Simulation summary

compound; system; theory; remark; result
a free-standing (100) film of 8 cation layers cut from tetragonal (P42/nmc) ZrO2; indexed on a 3.6 × 3.6 × 5.2 Å cell, with 1 × (O replaced by NH) on each face per 37 Å² cell; r2SCAN+rVV10; "not checked against measurements; it may have no barrier to the lower form; sensitive to the arrangement of H; only metastable; the k-mesh can miss a band edge"; "ionisation energy (mean of both faces) 5.93 eV; electron affinity (mean of both faces) 2.05 eV; calculated band gap (counting any surface states) 3.9 eV"
gaseous Ga2(NEt2)2(tBu)2H2; from the crystal with space group P21/c, 2 formula units per primitive cell; rev-vdW-DF2; -; "dipole moment 0.00 D; mean Ga-C bond length 2.017 Å; mean Ga-N bond length 2.050 Å"
OSG (SiCOH) with one methyl group per three Si atoms (modeled as Si30C10O55H30); reaction Si-CH3 + HCl → Si-Cl + CH4 of one molecule with one Si-CH3 bond, at one 1.84 Å Si–C linkage selected for a low-energy saddle point, target Si bonded to 3 O and 1 C, leaving C to 3 H and 1 Si, with Si–C–X angles of 110°, 111° and 112°; r2SCAN on r2SCAN+rVV10 geometries; "the same calculation in r2SCAN+rVV10 missed its lab check on reaction energies; the glass is a bond-switching model"; reaction energy (from the free gas and the empty glass, with the by-product removed to the gas, negative if favourable) -1.03 eV
gas-phase reaction BiH2(NEt2) → BiH2(NHEt) + C2H4; -; PBE0-D3(BJ); not checked against measurements; "reaction enthalpy at 298 K 85.0 kJ/mol; reaction entropy at 298 K and 1 bar 166 J/(mol K)"
amorphous indium gallium zinc oxide with an atomic ratio of In:Ga:Zn = 1:1:2; "Zn atom (neighbours O at 1.98, 1.99 and 2.01 Å; H at 1.67 Å; nearest metal Zn at 2.73 Å; 1.67 Å from the defect) at an O vacancy holding one H (charge +1; as H on metal; the missing O was bonded to 1 In, 1 Ga and 2 Zn; nearest metals Zn at 1.9 Å, Zn at 1.9 Å, In at 2.3 Å, Ga at 2.9 Å and Ga at 3.6 Å)"; LAK on r2SCAN geometries; "such values missed their lab check; a learned potential made the glass"; "quadrupole coupling C_Q of ⁶⁷Zn 23.2 MHz; field-gradient asymmetry η 0.29"
H-elimination step cyclo[CCH2CH2CHCHCH2CH2CH]* → cyclo[CCH2CH2CHCHCHCH2CH]* + H* on an Rh(211) slab; -; r2SCAN+rVV10//rev-vdW-DF2; "not checked against measurements; the slab's lower magnetic state isn't used"; reaction energy (each species adsorbed separately) -0.32 eV
Cu2O(100) slab with 5.6 bridge-bonded OH per nm² (native Cu oxide model); "reaction HfCl4 → HfCl3* + Cl* at a full inhibitor layer of 3-hexyne (bound by hexyne + H* → C6H11*; 2.8 per nm²), less one molecule per cell,, 1.43 nm² of surface per supercell"; optB88-vdW//r2SCAN+rVV10; not checked against measurements; reaction energy (from the separated reactants to the adsorbed products) -1.60 eV
the gas-phase dissociative ionization e⁻ + RuO2(OH) → RuO(OH) + O⁺ + 2 e⁻; -; r2SCAN-D4//ωB97X-D3(BJ); "not checked against measurements; a ground state's spin is unsure"; thermochemical threshold energy at 0 K 19.08 eV
gas-phase reaction Ti(CH2tBu)(NMe2)3 → Ti(NMe2)3 + CH2tBu; -; a collision-limit estimate on CCSD(T)//PBE0-D3(BJ); not checked against measurements; "log10 of an upper bound on the high-pressure rate constant in s⁻¹ (200 °C) -9.6; log10 of an upper bound on the high-pressure rate constant in s⁻¹ (300 °C) -4.3; log10 of an upper bound on the high-pressure rate constant in s⁻¹ (400 °C) -0.6"
AlH(CH3)2F(ads) + TiF3(ads) → Al(CH3)2F(ads) + TiHF3(ads) on Al-terminated γ-TiAl(110); -; RPBE//rev-vdW-DF2; "may include the slab's own magnetism; a lower minimum lies just before the saddle"; activation barrier from the separately adsorbed reactants 0.27 eV
CH3C(C)CHC(C)CH3(a) → CH3C(C)CH(a) + CH3CC(a) on Ru(0001) precovered with 2.0 × 10¹⁴ CN/cm²; slab area 1.02 × 10⁻¹⁴ cm² per cell; harmonic transition-state theory on rev-vdW-DF2; this method missed its lab check on clean surfaces' barriers; "log10 of the forward rate constant in s⁻¹ (200 °C) -1.4; log10 of the forward rate constant in s⁻¹ (300 °C) 1.2; log10 of the forward rate constant in s⁻¹ (400 °C) 3.1; log10 of the backward rate constant in s⁻¹ (300 °C, per site at unit coverages) 3.9"
the gas-phase reaction SnH3(vinyl) → SnH2 + C2H4; -; transition-state theory on r2SCAN-D4//PBE0-D3(BJ); not checked against measurements; "log10 of the high-pressure rate constant in s⁻¹ (200 °C) -8.8; log10 of the high-pressure rate constant in s⁻¹ (300 °C) -5.0; log10 of the high-pressure rate constant in s⁻¹ (400 °C) -2.2"
HfO2 (Pca2₁); (111) orientation, +1% biaxial strain, uniform P reversal, polar ↔ spacer layer exchange; DFT-LDA; not checked against measurements; "switching barrier 115.8 meV per formula unit; spontaneous polarization (half the charge switched along c) 54.6 μC/cm²"
gaseous SnF(NH2); name: amidofluorotin; ωB97X-D3(BJ); -; "Hirshfeld charge on the Sn atom 0.49 e; Hirshfeld charge on the F atom -0.34 e; Hirshfeld charge on the amido ligand -0.15 e"
gas-phase dissociative electron attachment e⁻ + Sb(OMe)3 → Sb(OMe)2 + OCH3⁻; -; B2GP-PLYP-D3(BJ)//ωB97X-D3(BJ); not checked against measurements; thermochemical threshold energy at 0 K 1.75 eV
polar orthorhombic HfO2 with C substituting for 3.12% of the cations; fully relaxed at zero stress, one Hf31CO64 special quasirandom structure, uniform switching path that exchanges the polar and spacer layers; r2SCAN+rVV10; not checked against measurements; "switching barrier 105.9 meV per formula unit; energy of the reversed state relative to the start, with the dopants left in place 62.5 meV per formula unit; spontaneous polarization (half the charge switched along c) 47.9 μC/cm²"